Computed values

Formula, Space group, Case, Theory, Remark, Result
beta-InSe, #194, -, PBE+D3(BJ), -, C33 36.33 GPa; C44 8.27 GPa; Poisson's ratio (Voigt–Reuss–Hill average) 0.277
rhombohedral AlBiO3, #160, using the BiFeO3 cell parameters, DFT (LDA), -, calculated band gap 2.6 eV
rhombohedral Ag3Au3Pb2, #160, using the Ag3Au3Sn2 cell parameters, DFT-PBEsol, -, "near-Fermi-level density of states (DOS, window half-width ≈ 0.2 eV) 0.268 states/eV per atom"
trigonal ReS4Se4W3, #156, -, DFT (LDA), doubtful: it includes the strain energy of another functional's geometry, formation energy from the elements -0.7 eV atom⁻¹
h-O3W, #191, "uniaxial strain ∥ [1-100]: +3%, transverse dimensions constant", DFT-PBEsol, doubtful, mh* (harmonic average over directions) 1.896 m₀; E_strained − E_unstrained 15.22 meV atom⁻¹
InGaZnO4, R3m, -3% uniaxial strain along [0001], CHGNet 0.3.0 (machine-learned potential), -, E_strained − E_unstrained 4.428 meV atom⁻¹; uniaxial stress (tension positive) -3.703 GPa
S5SeSn3, -, nanosheet, DFT-PBEsol, -, in-plane ⟨Y2D⟩ 68.28 N/m
monoclinic CoGeNi2Si2, #6, -1.5% (001) biaxial strain, DFT-PBEsol, -, distance from Ge to its farthest first-shell neighbor 2.689 Å; strain perpendicular to the (001) plane 2.324 %